formula  functional  mean carrier speed at the Fermi energy [10⁵ m/s]
tetragonal cesium superoxide  LAK  0.952